O vacancy capturing one H in amorphous In-Sb-O (In:Sb = 5:1) by HSE06 hybrid DFT (remark: a learned potential made the glass; not checked against measurements) => σ(ΔE) over sites per H for vacancy filling from H2(g), q_empty = 0, q_filled = +1, E_F = E_CBM 0.34 eV, σ(ΔE) over sites per H for vacancy filling from H2(g), q_empty = +2, q_filled = +1, E_F = E_CBM 0.64 eV
a-Ga-Zn-O (cation ratio Ga:Zn = 1:1), O atom (of a hydroxyl; neighbours Ga at 1.98 Å (which has 5 O), Zn at 1.98 Å (4 O), Zn at 2.00 Å (4 O); H at 1.019 Å; 1.02 Å from the defect) at interstitial H (charge +1; as a hydroxyl; nearest metals Zn at 2.3 Å, Ga at 2.3 Å, Zn at 2.4 Å, Ga at 2.6 Å and Ga at 2.6 Å) by r2SCAN with a full core hole (remark: such values missed their lab check; a learned potential made the glass) => O K-edge absorption onset shift relative to the same atom without the defect 1.66 eV, shift in the center of gravity of the O K-edge absorption relative to the same atom without the defect 1.14 eV
cleavage of the Sc–O bond by aqueous OH⁻ in the ScCl2(H2O)-OSc(OH)2(H2O) cluster model of Sc2O3, hydrolysis reaction, 3 additional explicit waters, etchant concentration 1 mol/L by PBE0-D3(BJ)/SMD//B3LYP-D4 (remark: this method missed its lab check; includes the metal's uptake of water; the metal may hold too few waters; forms with a further bridge, which can be much lower, were left out) => relative Gibbs energy of the pre-reactive complex (25 °C, separated reactants as zero) -106.1 kJ/mol, ΔG(separated reactants → TS) at 25 °C for Sc–O rupture -62.7 kJ/mol, Gibbs free energy of the product complex relative to the separated reactants at 25 °C -78.7 kJ/mol
bare Ir(111) surface, band of the C-O stretch of CO bonded to Co and Ir (one mode per cell) at the reacting site after the step CoCp(CO)2 → Co(C5H5)(CO)* + CO*, computational cell 1.0 nm² in area by rev-vdW-DF2 (remark: such values missed their lab check in r2SCAN+rVV10; the product may have lower forms) => harmonic frequency 1790 1/cm
germanium, F–Sb complex (F_i–Sb_Ge), lowest-energy configuration for each charge state by r2SCAN meta-GGA => relaxation volume of the defect with charge 0 17.4 Å^3, slope of the defect formation energy versus biaxial strain in the (001) plane (tensile positive) for charge state 0 -101 meV/%, ∂E_form/∂ε for [110] uniaxial loading with free lateral relaxation, tensile strain positive, charge 0 -50 meV/%
4H-silicon carbide, O substituting for C (O_C), polytype: 4H, site: C (hexagonal), charge: +1, unpaired electrons: 1 by PBEsol (partly with r2SCAN force constants) + T-matrix (remark: not checked against measurements; the defect's scattering is probably a little low; a charged defect's resonance can depend on the cell's size; leaves out scattering by the defect's spin or reorientation; from a small supercell, whose images affect the defect strongly) => minimum resonant phonon-scattering frequency, sharp or broad, from the phase shifts δ(ω) 5.4 THz
reaction Ru(acac)2(CO)2* → Ru(acac)(CO)2* + acac* on Ru/Si-terminated CsCl-type RuSi(110), acac: acetylacetonate by harmonic transition-state theory on r2SCAN+rVV10//rev-vdW-DF2 (remark: the same calculation in rev-vdW-DF2 missed its lab check on barriers; DFT didn't follow the whole path) => 300 °C forward rate constant, log10(k/s⁻¹) 8.1, 400 °C forward rate constant, log10(k/s⁻¹) 9.0
reaction Al(CH3)2Cl* → Al(CH3)Cl* + CH3* on the Al/Ni termination of NiAl(110) precovered by CH3 at 7.5 per nm², slab area 0.94 × 10⁻¹⁴ cm² per cell by r2SCAN+rVV10//rev-vdW-DF2 (remark: the same calculation in rev-vdW-DF2 missed its lab check on clean surfaces' barriers; the layer has a lower arrangement that the search missed; the barrier may be far too high, as the path may not begin at the reactant's lowest pose; the saddle has no imaginary mode on a rigid slab; the layer rearranges into a higher form than its reference, and a lower one may exist; it binds differently on the clean surface) => ΔΔE_TS (covered − clean, each vs. gas phase) 1.46 eV
alpha-cristobalite SiO2 (101) surface carrying 4.9 × 10¹⁴ single silanols/cm², band of the O-H stretch of weakly hydrogen-bonded OH bonded to Si (one mode per cell) at the reacting site before the step O-Hf(C5H5)(OH)2* + H2O → O-Hf(OH)3* + CpH (earlier: HfCp(NMe2)3 binds at O-H and loses NMe2 as HNMe2, then H2O replaces the grafted group's NMe2 with OH, releasing HNMe2 (twice)), computational cell 1.6 nm² in area by rev-vdW-DF2 (remark: such values missed their lab check in r2SCAN+rVV10) => harmonic frequency 3487 1/cm
ScAl (Pm-3m, cubic), Ti diffusion by exchange with a vacancy, substitutional on the Sc site, paired with V_Sc by PBEsol on r2SCAN geometries (remark: the same calculation in r2SCAN missed its lab check; the whole cell distorts, so it may depend on the cell's size) => Q at fixed vacancy concentration 1.71 eV
amorphous oxide with a metal composition of In:Ga:Zn = 4:2:3, Ga atom (with a share of the trapped electrons; neighbours O at 1.84, 1.91 and 2.11 Å; nearest metal Zn at 2.46 Å; 1.49 Å from the defect) at an O vacancy with one H 2.2 Å away (charge -1; as H on metal; the missing O was bonded to 1 In, 1 Ga and 2 Zn; the metals nearest to the vacant site are Zn at 1.4 Å, Ga at 1.5 Å, Zn at 2.0 Å, In at 2.4 Å and Zn at 3.4 Å) by HSE06 ΔSCF on r2SCAN geometries (remark: not checked against measurements; a learned potential made the glass; it may ionize in a larger cell; metals trap two of the electrons, and in HSE06 such forms are almost never as stable as charge +1; without the cell's charged background, about 0.2 eV higher per unit of positive charge) => Ga 2p XPS binding energy shift vs. the mean over Ga atoms in the defect-free film -0.64 eV
the reaction Co(acac)2* → Co(CH3C(O)CC(CH3)O)(acac)* + H* on Co/Si-terminated CoSi2(110), acac: acetylacetonate by r2SCAN+rVV10//rev-vdW-DF2 (remark: the same calculation in rev-vdW-DF2 missed its lab check; may be bound too weakly, as this method favours another spin) => E_TS − E_IS, with the adsorbed reactant as initial state 1.43 eV, E_TS − E(gas-phase reactant) -1.80 eV
alpha-Al2O3 (R-3c), F on O's site next to a vacancy of O, net spin 0 μB at charge -1 and 1 μB at charge -2 by DD-r2SCAN (remark: a lower electronic state was found; the same atoms are lower as another defect; such values missed their lab check) => E_opt (vertical), electron photoionization to the conduction band from charge -2 2.66 eV, photon energy of vertical emission on hole capture at charge -2, if radiative 7.49 eV
exit-channel complex of the gas-phase SnCl2 + SiH2I2 → SnClI + SiH2ClI ligand exchange, singlet spin state by ωB97X-D3(BJ) => entropy minus the summed entropies of the isolated reactants, all at 1 bar and 298 K -158.0 J/(mol K), r_Sn–I (extra reactant–reactant bond) 3.13 Å, Mayer bond order (MBO) of the additional Sn–I bond linking the reactants 0.33, q_Hirshfeld (first reactant fragment) -0.07 e
Ru2Si (Pnma, orthorhombic), unsupported (100) film with a thickness of 0.7 nm, made, 16-atomic-layer slab, Ru-terminated on both sides, unrelaxed spacing of 0.18 Å to the subsurface Si layer by RPBE on rescaled r2SCAN geometries (remark: functionals differ widely on its moments) => maximum atomic magnetic moment 0.00 Bohr magnetons
gas-phase reaction Ga(CH3O)(CH3)2 + CH3OH → Ga(CH3O)2(CH3) + CH4 by CCSD(T)//ωB97X-D3(BJ) (remark: the same calculation in ωB97M-V missed its lab check on activation energies; its basis overbinds saddles with such heavy atoms, so the barrier is probably too low) => 298 K activation enthalpy for the singlet channel measured from the separated-reactant asymptote 49.5 kJ/mol
TaN/Al0.86B0.14N/TaN stack in short circuit ((0001)-oriented wurtzite film, Ta-terminated (111) electrodes), 8 cation layers thick, ordered alloy with zigzag minority-cation chains, rock-salt TaN strained to match the film, single domain by TASK on r2SCAN+rVV10 geometries (remark: not checked against measurements; an interface reacted) => electric field across the film thickness (negative when opposing the polarisation) 0.5 MV/cm
reaction ZrHCp2Cl* → ZrCp2Cl* + H* on Al-terminated D023-ZrAl3(110) by rev-vdW-DF2 (remark: this method missed its lab check; an earlier saddle may be higher) => E_TS − E_IS, with the adsorbed reactant as initial state 0.67 eV
Mg-substituted polar orthorhombic Hf0.5Zr0.5O2 with Mg on 6.25% of cation sites and 3.12% of the O sites vacant to compensate it, uniform switching through the tetragonal structure, (111) film, ε_biax = -2%, one quasirandom Hf15Zr15Mg2O62 cell by DFT (PBEsol) (remark: not checked against measurements; the tetragonal structure is distorted) => polarization switching barrier 22.1 meV per formula unit, ΔE(reversed − initial), same dopant site occupancy 13.7 meV per formula unit, half of the polarisation reversal 2P_s along the c-axis 44.9 μC/cm2
carbon (Fd-3m, cubic), substitutional La (La_C), neutral charge state with 1 unpaired electron by PBEsol (partly with r2SCAN force constants) + T-matrix and Boltzmann transport (remark: the same calculation in r2SCAN missed its lab check; leaves out scattering by the defect's spin or reorientation; rough, as its electronic state depends on the k-points; the force constants are rough; sensitive to a small gap between the defect's levels) => lattice thermal conductivity (LTC) with 1 × 10^17 defects/cm^3 at T = 300 K 2290 W m⁻¹ K⁻¹, 300 K lattice thermal conductivity at a defect density of 1E18 cm-3 2090 W m⁻¹ K⁻¹, κ_L at 300 K with 1 × 10¹⁹ defects/cm³ 1290 W m⁻¹ K⁻¹, phononic thermal conductivity at 300 K with 1 × 10²⁰ defects per cubic centimeter 366 W m⁻¹ K⁻¹
zinc-blende GaAs (F-43m), As on Ga's site next to Te on As's site, charge 0, spin 1/2, about C3v symmetry, nucleus: Ga with 4 As at 2.45 to 2.46 Å, 8.11 Å from the atom with the most spin, mean of 6 alike by r2SCAN on HSE06 geometries => integrated spin magnetization in the atom's Voronoi volume 0.006 electrons
a-In-Zn-O (cation ratio In:Zn = 1:2), O atom (bonded to 3 In and 1 Zn; 3.19 Å from the defect) at an O vacancy (charge 0; the missing O was bonded to 1 In and 3 Zn; nearest metals Zn at 1.6 Å, In at 1.6 Å, Zn at 2.2 Å, Zn at 2.8 Å and In at 3.3 Å) by LAK on r2SCAN geometries (remark: such values missed their lab check; a learned potential made the glass; it may ionize in a larger cell; the sign means little, as η is near 1) => ¹⁷O QCC (C_Q) -2.23 MHz
Sr-substituted polar orthorhombic HfO2 with Sr on 6.25% of cation sites and 3.12% of the O sites vacant to compensate it, uniform cation-plane-crossing switching path through Pbcm (oxygen crosses), (111) film, ε_biax = -2%, one quasirandom Hf30Sr2O62 cell by r2SCAN meta-GGA (remark: the same calculation in r2SCAN+rVV10 missed its lab check; real films switch at far lower fields) => intrinsic E_c from the steepest slope of the path (forward) 16.7 MV/cm, intrinsic E_c from the steepest slope of the path (backward) 19.5 MV/cm
excess Zr atom in non-crystalline Si3N4, defect charge +1, energetically preferred site of each cell, arithmetic mean over cells by r2SCAN meta-GGA (remark: this method missed its lab check; a learned potential made the glass; the guest binds to a flaw of the glass in some cells; an electronic state is unsure) => NN distance around Zr 2.13 Å
Al(Me-amd)(C2H5)2 adsorption on the Al/Ru-terminated (110) surface of RuAl, Me-amd: N,N'-dimethylacetamidinate by r2SCAN+rVV10//rev-vdW-DF2 (remark: the same calculation in rev-vdW-DF2 missed its lab check on binding energies; the slab's lower magnetic state isn't used) => harmonic ΔG_ads at 200 °C, 10 Pa -1.06 eV, harmonic ΔG_ads at 300 °C, 10 Pa -0.70 eV, harmonic ΔG_ads at 400 °C, 10 Pa -0.33 eV
HfZrO4 (P21), Mn on Hf's site, an ordered alloy by DD-RSH-CAM (remark: this method missed its lab check on levels) => ZPL (e⁻ capture at q = -1) 3.86 eV, relaxation energy for electron capture in charge state -1 1.72 eV, average phonon energy for electron capture in charge state -1 71 meV, Huang–Rhys factor (lower bound) for electron capture in the -1 charge state 24.2, classical electron capture barrier for charge state -1 0.66 eV, emission peak energy for radiative electron capture in charge state -1 2.14 eV
polar orthorhombic (Pca21) Hf0.25Zr0.75O2 with Ti on 3.12% of the cation sites, stress-free, one quasi-random Zr24Hf7TiO64 cell, uniform polarization reversal with the polar and spacer layers swapping roles by HSE06 on r2SCAN+rVV10 geometries (remark: another path to the same state is lower) => calculated energy gap (at the transition state) 5.21 eV
amorphous oxide with a metal composition of In:Ga:Zn = 3:1:1, In atom (bonded to 6 O; 3.71 Å from the defect) at an O vacancy holding one H (charge +1; as H on metal; the missing O was bonded to 2 In and 2 Zn; nearest metals Zn at 1.7 Å, Zn at 1.8 Å, In at 2.5 Å, In at 2.7 Å and Zn at 3.6 Å) by r2SCAN meta-GGA (remark: such values missed their lab check, which had only other elements; a learned potential made the glass) => nuclear quadrupole interaction constant C_Q(¹¹⁵In) 171 MHz, EFG asymmetry parameter η 0.71
N-decorated O vacancy near the interface of amorphous Al2O3 on amorphous InGa3Zn2O8, at a depth of 0.7 Å in amorphous Al2O3 from interface 1 by HISS (remark: one site in one model; shallow levels aren't counted; the passivant doesn't stay bonded at the defect; includes a wider rearrangement of the stack; a more oxidized form may be more stable; a charge that is stable in HSE06 wasn't tried in r2SCAN) => equilibrium charge state for E_F = E_VBM of a-InGa3Zn2O8 5 e
layered hexagonal (held flat) AlN with Y on 33.3% of the cation sites, clamped to the wurtzite phase's (0001) plane at -1% biaxial strain, one quasi-random Al32Y16N48 cell by r2SCAN+rVV10 => volume per cation 23.93 Å^3, ratio of lattice constants c/a 1.521, mean of the two in-plane normal stresses (positive in tension) -20.8 GPa
AlN(10-10), with one NH2 on each top Al and one H on each top N, band of the N-H stretch of weakly hydrogen-bonded NH bonded to Al and Hf (one mode per cell) at the reacting site before the step N-H* + N-Hf(NH2)3* → (N)2Hf(NH2)2* + NH3 (earlier: HfCl4 binds at N-H and loses Cl as HCl, then NH3 replaces the grafted group's Cl with NH2, releasing HCl (three times)), 0.9 nm² cell by r2SCAN+rVV10 => harmonic frequency 3427 1/cm, ω_harm (D in place of H) 2503 1/cm
bare monoclinic WO3(001), band of the antisymmetric Hf-Cl stretch of Cl bonded to Hf (one mode per cell) at the reacting site after the step HfCl4 → HfCl3* + Cl*, 1.1 nm² cell by DFT (PBEsol) (remark: such values missed their lab check in r2SCAN+rVV10; the product may have lower forms) => harmonic frequency 396 1/cm